{"formula": "WPt2", "sg": "Cmcm", "xc": "r2SCAN meta-GGA", "volume-specific absorption cross-section σ_abs/V of a small sphere in H₂O (400–700 nm) [μm²/μm³]": 6.7, "volume-specific absorption cross-section σ_abs/V of a small sphere in H₂O (700–1350 nm) [μm²/μm³]": 3.2}
{"formula": "Ni2PrSb2", "sg": "P4/nmm", "xc": "r2SCAN meta-GGA", "mean atoms-in-molecules (AIM) charge on Pr [e]": 1.56, "mean atoms-in-molecules (AIM) charge on Ni [e]": -0.42, "mean atoms-in-molecules (AIM) charge on Sb [e]": -0.36}
{"formula": "AcBiO6Sn", "sg": "P-31c", "xc": "r2SCAN meta-GGA", "closest Sn–O contact distance [angstrom]": 2.07, "closest Bi–O contact distance [angstrom]": 2.11, "closest Ac–O contact distance [angstrom]": 2.55}
{"formula": "NbMo3", "sg": "P4/mmm", "xc": "r2SCAN meta-GGA", "E_f [eV atom⁻¹]": -0.1}
{"formula": "Sc5ZrAl6", "sg": "Immm", "xc": "r2SCAN meta-GGA", "average Bader volume of Sc [Å3]": 12.5, "average Bader volume of Zr [Å3]": 19.0, "average Bader volume of Al [Å3]": 24.6}
{"formula": "C4H18Cl6Hg3N2O2S2", "sg": "P-1", "xc": "r2SCAN+rVV10", "pressure coefficient of the band gap dE_g/dP [meV/GPa]": 50.2, "computed bandgap volume deformation potential αV [eV]": -1.18, "computed slope of the minimum direct gap vs. ln(V/V0) [eV]": -1.22, "B [GPa]": 23.5}
{"formula": "KMgMnBr6", "sg": "P-31c", "xc": "r2SCAN meta-GGA", "site-averaged Mn spin moment (incl. induced contributions) [Bohr magnetons]": 3.99}
{"formula": "K2S2", "sg": "P-62m", "xc": "r2SCAN + SOC", "valence-band spin splitting [meV]": 0.00, "CB spin splitting [meV]": 0.00}